First-principles data

With r²SCAN+rVV10 with HSE06 band edges, we obtain for ScAl₃N₄(010) [wurtzite (11-20)]/ZnGeN₂(010) a valence band offset of ScAl₃N₄ with respect to ZnGeN₂ of -0.724 eV and a conduction band offset of ScAl₃N₄ with respect to ZnGeN₂ of 1.05 eV.
Calculations on t-ZrO₂(101)/GaSe(0001) (P6₃/mmc) with r²SCAN+rVV10 with HSE06 band edges yield a valence band offset of ZrO₂ with respect to GaSe of -1.91 eV and a conduction band offset of ZrO₂ with respect to GaSe of 1.99 eV.
With r²SCAN+rVV10 with HSE06 band edges, we obtain for MgGeP₂(001)/CaTe(100) a valence band offset of MgGeP₂ with respect to CaTe of 0.136 eV and a conduction band offset of MgGeP₂ with respect to CaTe of 0.197 eV.
With r²SCAN+rVV10 with HSE06 band edges, we obtain for P42/nmc ZrO2(100) on I4/mmm Ba4Sb2O(001), fit 2 a valence band offset of ZrO₂ with respect to Ba₄Sb₂O of -4.21 eV and a conduction band offset of ZrO₂ with respect to Ba₄Sb₂O of 0.524 eV.
With r²SCAN+rVV10 with HSE06 band edges, we obtain for Ba₂ZrO₄(001)/MgO(100) a valence band offset of Ba₂ZrO₄ with respect to MgO of -0.113 eV and a conduction band offset of Ba₂ZrO₄ with respect to MgO of -2.20 eV.
With r²SCAN+rVV10 with HSE06 band edges, we obtain for F-43m BeS(110) on P4mm BaTiO3(110) a valence band offset of BeS with respect to BaTiO₃ of 1.74 eV and a conduction band offset of BeS with respect to BaTiO₃ of 2.53 eV.
With r²SCAN+rVV10 with HSE06 band edges, we obtain for CaGeN₂(001)/NaCl(100) a valence band offset of CaGeN₂ with respect to NaCl of 2.57 eV and a conduction band offset of CaGeN₂ with respect to NaCl of -0.104 eV.
Calculations on Cs₂PbCl₆(100)/Cu₂ZnSnS₄(001) with r²SCAN+rVV10 with HSE06 band edges yield a valence band offset of Cs₂PbCl₆ with respect to Cu₂ZnSnS₄ of -1.38 eV and a conduction band offset of Cs₂PbCl₆ with respect to Cu₂ZnSnS₄ of -0.284 eV.
With r²SCAN+rVV10 with HSE06 band edges, we obtain for HfS₂(0001)/hexagonal Si₃N₄(0001) a valence band offset of HfS₂ with respect to Si₃N₄ of -0.578 eV and a conduction band offset of HfS₂ with respect to Si₃N₄ of -4.52 eV.
With r²SCAN+rVV10 with HSE06 band edges, we obtain for rhombohedral GeTe(11-20)/ZrS₃(001) a valence band offset of GeTe with respect to ZrS₃ of 1.84 eV and a conduction band offset of GeTe with respect to ZrS₃ of 0.580 eV.
Calculations on ZnGa₂Se₄(001)/LaSF(001) with r²SCAN+rVV10 with HSE06 band edges yield a valence band offset of ZnGa₂Se₄ with respect to LaSF of 1.16 eV and a conduction band offset of ZnGa₂Se₄ with respect to LaSF of 1.24 eV.
Calculations on F-43m ZnS(110) on Fd-3m Bi2Sn2O7(110) with r²SCAN+rVV10 with HSE06 band edges yield a valence band offset of ZnS with respect to Bi₂Sn₂O₇ of 1.05 eV and a conduction band offset of ZnS with respect to Bi₂Sn₂O₇ of 0.944 eV.